## ordered Hf₀.₆Zr₀.₄N (R3̄m), +2% equibiaxial strain in (0001)
r²SCAN results
density of states within about 0.2 eV of the Fermi energy: 0.315 states/eV per atom